formula  space group  system  theory  result
AgMg2InSe4  Pmn21  -  r²SCAN+rVV10  calculated E_g 1.73 eV
chalcopyrite BeSiAs₂  I-42d, tetragonal  -  MPB, on r²SCAN with the gap of HSE06  minimum pitch between two waveguides at 1550 nm 1173 nm
tetragonal perovskite TiSnO₃  -  -  Boltzmann equation in r²SCAN  average phonon linewidth-to-frequency ratio at 300 K from the Boltzmann transport equation with r2SCAN 10.90 %
sodium actinium selenide (NaAc₃Se₄)  Cmmm, orthorhombic  spin-orbit: if heavy  the Boltzmann equation for a metal (r²SCAN, scaled by Ziman's formula, with PBEsol's spin-orbit correction)  phonon-limited resistivity at 77 K from the Ziman formula (r2SCAN, including any spin-orbit correction) 12.71 uOhm cm